First-principles data

According to DFT (PBEsol), WIrNi4 in F-43m (-1.5% biaxial strain in the (001) plane, other dimensions held) has an electronic DOS in a window of about ±0.2 eV centered on the Fermi energy of 1.011 states/eV per atom, a strain energy per atom of 12.05 meV/atom and an average in-plane stress (σ_xx + σ_yy)/2 (tensile > 0) of -11.37 GPa.